Simulation summary

Nb3WO6 in P1, neutral O vacancy (site 1 of 2), 30-atom cell; DFT (PBEsol) (remark: doubtful: it relaxed to a cell whose proportions differ from the given one's by over 8%); density of electronic states g(E) within roughly 0.4 eV on either side of the Fermi level 0.601 states/eV per atom
hexagonal intermetallic BaMg₃ in P6₃/mmc, (10-11) face, 8.2 Å film; r²SCAN+rVV10 (remark: doubtful: the cell, or its vacuum, may be too small for this result); E_surf 0.5 J/m2